| formula | case | method | remark | energy released on binding a free F atom, with the defect in charge state +1 both before and after [eV] | energy released on binding a free F atom, with the defect in charge state 0 both before and after [eV] | energy released on binding a free F atom, with the Fermi level at the conduction-band minimum of amorphous InGaZnO4 [eV] |
|---|---|---|---|---|---|---|
| defect complex of N_O and F near the interface of amorphous Al2O3 on amorphous InGaZnO4 | within non-crystalline InGaZnO4, 6.5 Å from interface no. 1 | DFT-r2SCAN | one site in one model; includes a wider rearrangement of the stack; its depth differs with its charge; not checked against measurements | 4.13 | 4.52 | 3.98 |